Computed values

* KMgIrCl6 (space group P-31c): r2SCAN+rVV10 √⟨u²⟩ per Cartesian component for K at 298 K 0.154 Å, √⟨u²⟩ per Cartesian component for Mg at 298 K 0.136 Å, √⟨u²⟩ per Cartesian component for Ir at 298 K 0.118 Å, √⟨u²⟩ per Cartesian component for Cl at 298 K 0.157 Å
* PdCrSnO6 (space group P42nm): r2SCAN √⟨u²⟩ per Cartesian component for Pd at 298 K 0.049 Å, √⟨u²⟩ per Cartesian component for Cr at 298 K 0.056 Å, √⟨u²⟩ per Cartesian component for Sn at 298 K 0.056 Å, √⟨u²⟩ per Cartesian component for O at 298 K 0.074 Å
* CsScGeS3 (space group P21/m): r2SCAN+rVV10 √⟨u²⟩ per Cartesian component for Cs at 298 K 0.149 Å, √⟨u²⟩ per Cartesian component for Sc at 298 K 0.100 Å, √⟨u²⟩ per Cartesian component for Ge at 298 K 0.112 Å, √⟨u²⟩ per Cartesian component for S at 298 K 0.104 Å
* Zn2SnS4 (space group I-42m): r2SCAN √⟨u²⟩ per Cartesian component for Zn at 298 K 0.110 Å, √⟨u²⟩ per Cartesian component for Sn at 298 K 0.097 Å, √⟨u²⟩ per Cartesian component for S at 298 K 0.102 Å
* Lu2TiO5 (space group Pnma): r2SCAN √⟨u²⟩ per Cartesian component for Lu at 298 K 0.063 Å, √⟨u²⟩ per Cartesian component for Ti at 298 K 0.058 Å, √⟨u²⟩ per Cartesian component for O at 298 K 0.076 Å
* Ca2Bi (space group I4/mmm): r2SCAN+rVV10 √⟨u²⟩ per Cartesian component for Ca at 298 K 0.115 Å, √⟨u²⟩ per Cartesian component for Bi at 298 K 0.101 Å
* ordered SrSe0.8S0.2 (space group I4/mmm): r2SCAN+rVV10 √⟨u²⟩ per Cartesian component for Sr at 298 K 0.095 Å, √⟨u²⟩ per Cartesian component for Se at 298 K 0.093 Å, √⟨u²⟩ per Cartesian component for S at 298 K 0.098 Å
* Co5B16 (space group Pmma): r2SCAN √⟨u²⟩ per Cartesian component for Co at 298 K 0.055 Å, √⟨u²⟩ per Cartesian component for B at 298 K 0.062 Å
* europium orthovanadate (space group I41/amd): r2SCAN √⟨u²⟩ per Cartesian component for Eu at 298 K 0.074 Å, √⟨u²⟩ per Cartesian component for V at 298 K 0.072 Å, √⟨u²⟩ per Cartesian component for O at 298 K 0.102 Å
* ZnFe(CO3)2 (space group P-1): r2SCAN+U √⟨u²⟩ per Cartesian component for Zn at 298 K 0.084 Å, √⟨u²⟩ per Cartesian component for Fe at 298 K 0.078 Å, √⟨u²⟩ per Cartesian component for C at 298 K 0.076 Å, √⟨u²⟩ per Cartesian component for O at 298 K 0.088 Å
* ordered Hg0.5Cd0.5Te (space group P3m1): r2SCAN+rVV10 √⟨u²⟩ per Cartesian component for Hg at 298 K 0.203 Å, √⟨u²⟩ per Cartesian component for Cd at 298 K 0.164 Å, √⟨u²⟩ per Cartesian component for Te at 298 K 0.146 Å
* CaAl2Si2-type BaMg2As2 (space group P-3m1): r2SCAN+rVV10 √⟨u²⟩ per Cartesian component for Ba at 298 K 0.094 Å, √⟨u²⟩ per Cartesian component for Mg at 298 K 0.098 Å, √⟨u²⟩ per Cartesian component for As at 298 K 0.087 Å
* TlPt2S3 (space group P-3m1): r2SCAN √⟨u²⟩ per Cartesian component for Tl at 298 K 0.150 Å, √⟨u²⟩ per Cartesian component for Pt at 298 K 0.099 Å, √⟨u²⟩ per Cartesian component for S at 298 K 0.107 Å
* Ba5Y8Zn4O21 (space group I4/m): r2SCAN √⟨u²⟩ per Cartesian component for Ba at 298 K 0.084 Å, √⟨u²⟩ per Cartesian component for Y at 298 K 0.064 Å, √⟨u²⟩ per Cartesian component for Zn at 298 K 0.074 Å, √⟨u²⟩ per Cartesian component for O at 298 K 0.085 Å
* zinc oxide (space group R3m): r2SCAN √⟨u²⟩ per Cartesian component for Zn at 298 K 0.089 Å, √⟨u²⟩ per Cartesian component for O at 298 K 0.086 Å
* bixbyite-type thulium(III) sulfide: r2SCAN √⟨u²⟩ per Cartesian component for Tm at 298 K 0.085 Å, √⟨u²⟩ per Cartesian component for S at 298 K 0.088 Å
* iron monoboride (space group Cmcm): r2SCAN √⟨u²⟩ per Cartesian component for Fe at 298 K 0.055 Å, √⟨u²⟩ per Cartesian component for B at 298 K 0.064 Å
* Cu6Sn5 (space group C2/c): r2SCAN √⟨u²⟩ per Cartesian component for Cu at 298 K 0.100 Å, √⟨u²⟩ per Cartesian component for Sn at 298 K 0.095 Å
* NiAs-type IrSn (space group P63/mmc): r2SCAN √⟨u²⟩ per Cartesian component for Ir at 298 K 0.075 Å, √⟨u²⟩ per Cartesian component for Sn at 298 K 0.078 Å
* dibarium ferrite (space group Imma): r2SCAN+U √⟨u²⟩ per Cartesian component for Ba at 298 K 0.080 Å, √⟨u²⟩ per Cartesian component for Fe at 298 K 0.077 Å, √⟨u²⟩ per Cartesian component for O at 298 K 0.096 Å
* Zn2MnAl3S8 (space group R-3m): r2SCAN √⟨u²⟩ per Cartesian component for Zn at 298 K 0.093 Å, √⟨u²⟩ per Cartesian component for Mn at 298 K 0.084 Å, √⟨u²⟩ per Cartesian component for Al at 298 K 0.089 Å, √⟨u²⟩ per Cartesian component for S at 298 K 0.084 Å
* ZnBe2S3 (space group Fdd2): r2SCAN √⟨u²⟩ per Cartesian component for Zn at 298 K 0.089 Å, √⟨u²⟩ per Cartesian component for Be at 298 K 0.089 Å, √⟨u²⟩ per Cartesian component for S at 298 K 0.076 Å
* RuSeS (space group P213): r2SCAN √⟨u²⟩ per Cartesian component for Ru at 298 K 0.050 Å, √⟨u²⟩ per Cartesian component for Se at 298 K 0.055 Å, √⟨u²⟩ per Cartesian component for S at 298 K 0.058 Å
* Ni2O(SO4) (space group C2/m): r2SCAN+U √⟨u²⟩ per Cartesian component for Ni at 298 K 0.088 Å, √⟨u²⟩ per Cartesian component for S at 298 K 0.079 Å, √⟨u²⟩ per Cartesian component for O at 298 K 0.108 Å